## (010)-oriented HgAl4 surface in Cmcm, #63
r²SCAN results
work function Φ: 4.52 eV

## (111)-oriented Sc2Fe2RuAl surface in Cmcm, #63
r²SCAN results
work function Φ: 3.31 eV

## (20-1)-oriented Sc4RhSn4 surface in C2/m, #12
r²SCAN results
work function Φ: 3.49 eV

## (301)-oriented Nb2N3 surface in Pnma, #62
DFT-LDA results
work function Φ: 5.30 eV

## (100)-oriented PrNiGe3 surface in I4mm, #107, no spin
DFT-LDA results
work function Φ: 4.14 eV

## (101)-oriented Nb3Co2NiSi3 surface in Pnma, #62
r²SCAN results
work function Φ: 3.97 eV

## NbMoN3 in Cmcm, (131) surface
r²SCAN results
work function Φ: 4.71 eV

## (201)-oriented LiTa4Os5 surface in C2/m, #12
r²SCAN results
work function Φ: 4.49 eV

## (111)-oriented LaSnGe surface in Cmcm, #63
r²SCAN results
work function Φ: 3.53 eV

## delta-Ni2Al3 in P-3m1, (11-20) surface, no spin
r²SCAN results
work function Φ: 4.80 eV

## SrLa5Al8Th2O24 in P-4m2, (100) surface
r²SCAN results
work function Φ: 2.67 eV

## NiZnAs in Pnma, (010) surface, no spin
r²SCAN results
work function Φ: 4.55 eV

## (010)-oriented La2Hg5Ga3 surface in Cmmm, #65
r²SCAN results
work function Φ: 3.55 eV

## (0001)-oriented YGa2Al surface in P-3m1, #164
r²SCAN results
work function Φ: 3.91 eV

## (001)-oriented LaCuAl3 surface in P21/m, #11
r²SCAN results
work function Φ: 2.63 eV

## (01-11)-oriented LuScSb2 surface in P-3m1, #164
r2SCAN+rVV10 results
work function Φ: 3.30 eV

## (10-10)-oriented Hf2AlC MAX phase surface
r²SCAN results
work function Φ: 3.89 eV

## CaMgPd in Pnma, (100) surface
r²SCAN results
work function Φ: 2.66 eV

## (0001)-oriented In2Ta3S6 surface in R32, #155
r2SCAN+rVV10 results
work function Φ: 4.09 eV

## (100)-oriented AuSbTe surface in Pnma, #62
r²SCAN results
work function Φ: 4.42 eV

## (11-24)-oriented SrPd2Sn surface in P63/mmc, #194
r²SCAN results
work function Φ: 3.48 eV

## TaWSi4 in P4/mmm, (103) surface
r²SCAN results
work function Φ: 4.36 eV

## (210)-oriented MnNiSi surface in Pnma, #62
r²SCAN results
work function Φ: 4.86 eV

## (221)-oriented HoGa3 surface in Pm-3m, #221
r²SCAN results
work function Φ: 3.83 eV